DFT results

According to r²SCAN+rVV10, LaLuGa2O6 (lanthanum lutetium gallium oxide) in I-42m has a volume of 11.1 Å³ per atom.
According to PET-OMat-S (machine-learned potential), RbGaO2 (rubidium gallium oxide) in Fd-3m ((001) biaxial strain, ε_∥ = +2%, ε_⊥ = 0) has an energy relative to the unstrained cell of 7.157 meV/atom and a mean in-plane stress, positive in tension of 2.925 GPa.
At the PBE+D3(BJ) level, 1T-HfSe2 in P-3m1 (under biaxial strain of -1.5% in the (0001) plane) shows an energy relative to the unstrained cell of 5.085 meV/atom and a mean in-plane stress, positive in tension of -2.252 GPa.
At the r2SCAN meta-GGA level, In2Bi in P6/mmm shows a volume of 29.0 Å³ per atom.